[HSE06 hybrid DFT] monoclinic HfO2 [P21/c], C on O's site next to Y on Hf's site, in its lowest form at each charge (remark: not checked against measurements): P_min (q = +3, EF at VBM), lowest principal value of the elastic dipole tensor Pij (P > 0 for expansion) = 4.2 eV, second-largest principal value of the elastic dipole tensor Pij at q = +3 with the Fermi level at the valence band edge (positive sign for expansion) = 15.5 eV, most positive principal value of the elastic dipole tensor for charge state +3, Fermi level pinned at the VBM (positive for an expansive defect) = 21.4 eV
[r2SCAN meta-GGA] HfSiO4 [I41/amd, tetragonal], pair made of Si on the Hf site and Hf-site Ti, in its lowest form at each charge (remark: the supercell may bias an open shell's anisotropy; not checked against measurements): P_min (q = -1, EF at VBM), lowest principal value of the elastic dipole tensor Pij (P > 0 for expansion) = -23.7 eV, second-largest principal value of the elastic dipole tensor Pij at q = -1 with the Fermi level at the valence band edge (positive sign for expansion) = -16.8 eV, most positive principal value of the elastic dipole tensor for charge state -1, Fermi level pinned at the VBM (positive for an expansive defect) = 4.7 eV
[r2SCAN meta-GGA] α-quartz SiO2 [P3221], Zr on Si's site next to interstitial Na, in its lowest form at each charge (remark: not checked against measurements): P_min (q = +1, EF at VBM), lowest principal value of the elastic dipole tensor Pij (P > 0 for expansion) = 3.0 eV, second-largest principal value of the elastic dipole tensor Pij at q = +1 with the Fermi level at the valence band edge (positive sign for expansion) = 6.5 eV, most positive principal value of the elastic dipole tensor for charge state +1, Fermi level pinned at the VBM (positive for an expansive defect) = 15.8 eV
[DFT (PBEsol)] rocksalt MgO, Sn interstitial defect, in the lowest form on its migration path (remark: not checked against measurements): P_min (q = +4, EF at VBM), lowest principal value of the elastic dipole tensor Pij (P > 0 for expansion) = 37.4 eV, second-largest principal value of the elastic dipole tensor Pij at q = +4 with the Fermi level at the valence band edge (positive sign for expansion) = 37.5 eV, most positive principal value of the elastic dipole tensor for charge state +4, Fermi level pinned at the VBM (positive for an expansive defect) = 39.7 eV
[HSE06 hybrid DFT] 4H-SiC, pair made of C-site Cl and Si-site P, in its lowest form at each charge (remark: not checked against measurements): P_min (q = +1, EF at VBM), lowest principal value of the elastic dipole tensor Pij (P > 0 for expansion) = 13.5 eV, second-largest principal value of the elastic dipole tensor Pij at q = +1 with the Fermi level at the valence band edge (positive sign for expansion) = 16.3 eV, most positive principal value of the elastic dipole tensor for charge state +1, Fermi level pinned at the VBM (positive for an expansive defect) = 19.3 eV
[HSE06 hybrid DFT] α-Al2O3 [R-3c], Re on Al's site, in its lowest form at each charge (remark: the supercell may bias an open shell's anisotropy; not checked against measurements): P_min (q = +1, EF at VBM), lowest principal value of the elastic dipole tensor Pij (P > 0 for expansion) = 10.4 eV, second-largest principal value of the elastic dipole tensor Pij at q = +1 with the Fermi level at the valence band edge (positive sign for expansion) = 10.4 eV, most positive principal value of the elastic dipole tensor for charge state +1, Fermi level pinned at the VBM (positive for an expansive defect) = 17.3 eV
[DD-r2SCAN] rutile GeO2 [P42/mnm], Cr on Ge's site, in its lowest form at each charge (remark: the supercell may bias an open shell's anisotropy; not checked against measurements): P_min (q = -1, EF at VBM), lowest principal value of the elastic dipole tensor Pij (P > 0 for expansion) = 3.1 eV, second-largest principal value of the elastic dipole tensor Pij at q = -1 with the Fermi level at the valence band edge (positive sign for expansion) = 8.0 eV, most positive principal value of the elastic dipole tensor for charge state -1, Fermi level pinned at the VBM (positive for an expansive defect) = 8.1 eV
[DD-r2SCAN] zinc-blende ZnS [F-43m], Na on Zn's site next to Na on Zn's site, in its lowest form at each charge (remark: the pair may not be bound; not checked against measurements): P_min (q = -2, EF at VBM), lowest principal value of the elastic dipole tensor Pij (P > 0 for expansion) = 10.3 eV, second-largest principal value of the elastic dipole tensor Pij at q = -2 with the Fermi level at the valence band edge (positive sign for expansion) = 12.7 eV, most positive principal value of the elastic dipole tensor for charge state -2, Fermi level pinned at the VBM (positive for an expansive defect) = 12.8 eV
[DFT (PBEsol)] hexagonal La2O3, Pd interstitial defect, in the lowest form on its migration path (remark: a rival form or path lies close; not checked against measurements): P_min (q = +2, EF at VBM), lowest principal value of the elastic dipole tensor Pij (P > 0 for expansion) = 7.7 eV, second-largest principal value of the elastic dipole tensor Pij at q = +2 with the Fermi level at the valence band edge (positive sign for expansion) = 12.6 eV, most positive principal value of the elastic dipole tensor for charge state +2, Fermi level pinned at the VBM (positive for an expansive defect) = 18.0 eV
[r2SCAN meta-GGA] diamond (C), pair made of B at a substitutional site and Ge at a substitutional site, in its lowest form at each charge: P_min (q = +1, EF at VBM), lowest principal value of the elastic dipole tensor Pij (P > 0 for expansion) = 22.0 eV, second-largest principal value of the elastic dipole tensor Pij at q = +1 with the Fermi level at the valence band edge (positive sign for expansion) = 40.3 eV, most positive principal value of the elastic dipole tensor for charge state +1, Fermi level pinned at the VBM (positive for an expansive defect) = 40.3 eV
[HSE06 hybrid DFT] cubic Y2O3, Pt interstitial defect, in the lowest form on its migration path (remark: a rival form or path lies close; not checked against measurements): P_min (q = +2, EF at VBM), lowest principal value of the elastic dipole tensor Pij (P > 0 for expansion) = 4.1 eV, second-largest principal value of the elastic dipole tensor Pij at q = +2 with the Fermi level at the valence band edge (positive sign for expansion) = 9.5 eV, most positive principal value of the elastic dipole tensor for charge state +2, Fermi level pinned at the VBM (positive for an expansive defect) = 25.5 eV
[HSE06 hybrid DFT] diamond-cubic Ge, pair made of a vacancy and a F interstitial defect, in its lowest form at each charge: lowest eigenvalue of the elastic dipole tensor in charge state 0 (positive for lattice expansion) = -12.8 eV, P2 (q = 0), elastic dipole tensor eigenvalue with P1 ≤ P2 ≤ P3 (positive for expansion) = 0.3 eV, largest eigenvalue of the defect force-dipole tensor at charge 0 (positive when the defect expands the lattice) = 7.2 eV